PbSc2Te3Se (R3m) by DFT (r2SCAN) => ρ 5.83 g/cm3, E_coh per atom 4.09 eV atom⁻¹
rhombohedral Ge4As2Te7 (R3m, no. 160) by r²SCAN+rVV10 => ρ 6.22 g/cm3, formation energy ΔE_cp relative to the most competing phases 25 meV per atom, E_coh per atom 3.07 eV atom⁻¹, density of states at the Fermi energy 0.03 per eV per atom [measured: Ge4As2Te7 (trigonal, R-3m): density 6.3 g/cm³ (X-ray density)]
rhombohedral Sr4In2S5 (R-3m, no. 166) by DFT (r2SCAN) => ρ 4.08 g/cm3, formation energy ΔE_cp relative to the most competing phases 34 meV per atom, E_coh per atom 4.31 eV atom⁻¹
cubic RbFeN2 (Fd-3m, no. 227) by DFT (r2SCAN) => ρ 4.53 g/cm3, formation energy ΔE_cp relative to the most competing phases 181 meV per atom, E_coh per atom 3.75 eV atom⁻¹, density of states at the Fermi energy 0.49 per eV per atom
Sc3GaN (Pm-3m) by DFT (r2SCAN) => ρ 4.35 g/cm3, formation energy ΔE_cp relative to the most competing phases -83 meV per atom, E_coh per atom 5.23 eV atom⁻¹, density of states at the Fermi energy 0.44 per eV per atom
tetragonal Cd3In2Si2P4S4 (P-4, no. 81) by DFT (r2SCAN) => ρ 4.12 g/cm3, formation energy ΔE_cp relative to the most competing phases 21 meV per atom, E_coh per atom 3.38 eV atom⁻¹
NbMo2Al (P4122) by DFT (r2SCAN) => ρ 8.17 g/cm3, formation energy ΔE_cp relative to the most competing phases 10 meV per atom, E_coh per atom 5.59 eV atom⁻¹, density of states at the Fermi energy 0.59 per eV per atom
monoclinic Na4InGa3Bi2Sb14 (Pm, no. 6) by r²SCAN+rVV10 => ρ 5.66 g/cm3, formation energy ΔE_cp relative to the most competing phases 22 meV per atom, E_coh per atom 2.72 eV atom⁻¹